We ran r2SCAN + spin-orbit coupling on electron carriers in Li4(OH)3Cl in P21/m and found that its S (900 K, doping 1e+18 cm⁻³) is -574 μV/K, its S (900 K, doping 1e+19 cm⁻³) is -377 μV/K and its S (900 K, doping 1e+20 cm⁻³) is -190 μV/K.

When holes in InAl3Sb4 in P-43m is calculated with r2SCAN + spin-orbit coupling (remark: The undoped crystal's own electrons and holes change the coefficient by 10 μV/K or more up to 10¹⁸ per cm³ at 900 K, and the second set's often at heavier doping and lower temperature too. Those values hang on the gap, and on giving electrons and holes the same relaxation time. r2SCAN usually makes a gap too narrow. HSE06 gives these bands a gap of 1.27 eV), the S (900 K, doping 1e+18 cm⁻³) is 584 μV/K, the S (900 K, doping 1e+19 cm⁻³) is 403 μV/K, the S (900 K, doping 1e+20 cm⁻³) is 217 μV/K and the S (900 K, doping 1e+21 cm⁻³) is 88 μV/K.